DFT results

formula, method, remark, thermochemical threshold energy at 0 K [eV]
gas-phase dissociative electron attachment e⁻ + AsH2Ph → AsH2 + Ph⁻, ωB97M-V//ωB97X-D3(BJ), not checked against measurements, 1.98